Computed values

As4Cd2Si in I-4, (110) slab by r2SCAN meta-GGA => surface energy 0.15 J/m2
GaGeP in P3m1, (11-20) slab by r2SCAN meta-GGA => surface energy 0.97 J/m2
As4Si19 in P3m1, (01-11) slab by r2SCAN meta-GGA => surface energy 1.27 J/m2
GaInN2 in I-42d, (111) slab by r2SCAN meta-GGA (remark: may be polar) => surface energy 2.16 J/m2
Li8Sb in P-3m1, (01-12) slab by r2SCAN meta-GGA => surface energy 0.53 J/m2
Ba3GaO5 in I4/mcm, (111) slab by r2SCAN meta-GGA => surface energy 0.49 J/m2
CS2 in Cmce, (012) slab by r²SCAN+rVV10 => surface energy 0.12 J/m2
MnO8Tb2V in I-4m2, (310) slab by r2SCAN meta-GGA => surface energy 0.80 J/m2
Cs2GeSi in I-4c2, (100) slab by r2SCAN meta-GGA => surface energy 0.23 J/m2
LaNb7O19 in P321, (01-12) slab by r2SCAN meta-GGA => surface energy 1.16 J/m2
MgAgAs-type HfNiSn, (111) slab, NSP calculation by r2SCAN meta-GGA => surface energy 1.96 J/m2
LiN2Ta in R-3m, (10-14) slab by r²SCAN+rVV10 => surface energy 1.28 J/m2
OF2 in Aea2, (111) surface by r²SCAN+rVV10 => surface energy 0.09 J/m2
Sc7Se6Te8Y6 in R-3, (2-1-13) slab by r2SCAN meta-GGA => surface energy 0.49 J/m2
Cu4Ge in I4/m, (110) slab by r2SCAN meta-GGA => surface energy 1.31 J/m2
Hf2O16Ta2ZnZr3 in P21, (22-1) slab by r2SCAN meta-GGA => surface energy 1.18 J/m2